First-principles data

amorphous HfO2 surface bearing 6.7 OH groups per nm², ZrCl4 adsorbed on a full inhibitor layer of butanethiol (bound by BuSH + OH* → C4H9S* + H2O; 3.3 per nm²), less one molecule per cell,, at a gas pressure of 10 Pa, in a 1.19 nm² simulation cell by transition-state theory on ωB97M-V//r2SCAN+rVV10 (remark: not checked against measurements; one patch of a glass that a learned potential made; with estimated vibrations) -> log10(equilibrium coverage) of the molecularly adsorbed species at 250 °C, as a fraction of sites and with reactions neglected 0.0
clean TiN(100), reaction [C5HF6O2]* + Mo(CO)6 → [C5HF6O2]Mo(CO)5* + CO at a full inhibitor layer of hexafluoroacetylacetone (enol) (bound by Hhfac → C5HO2F6* + ½ H2; 2.8 per nm²), at a gas pressure of 10 Pa, in a 1.78 nm² simulation cell by transition-state theory on optB88-vdW//r2SCAN+rVV10 (remark: not checked against measurements; from a constrained structure, not a true saddle; with estimated vibrations) -> log10 γ (γ = reaction probability per collision) at 250 °C -49.6